DFT results

RuCl2F6 [R-3]
functional: HSE12
magnetization M: 0.2 μB/atom

orthorhombic AlCuTe$_2$ [Pmm2, #25]
functional: MACE-MPA-0 (machine-learned potential)
E − E(I-42d ordering): 10.07 meV per atom